Simulation summary

Crystal & Case & Method & Result \\
\hline
gaseous Al(EtCp)Me2⁺ & doublet, cation of: (ethylcyclopentadienyl)dimethylaluminium & ωB97X-D3(BJ) & distance from the Al centre to the nearest ligand C atom 1.939 Å; center-to-ligand d_max(Al–C) 2.639 Å; angle C-Al-C 127 degrees; smallest C-Al-EtCp angle 109 degrees; largest C-Al-EtCp angle 124 degrees \\
gaseous AlCpCl2⁺ & doublet, cation of: dichloro(cyclopentadienyl)aluminium & ωB97X-D3(BJ) & distance from the Al centre to the nearest ligand C atom 2.298 Å; center-to-ligand d_max(Al–C) 2.355 Å; Al–Cl distance (center to ligand) 2.055 Å; angle Cl-Al-Cl 123 degrees; min ∠(Cl–Al–Cp) 118 degrees; largest Cl–Al–Cg angle (Cg = Cp ring centroid) 119 degrees \\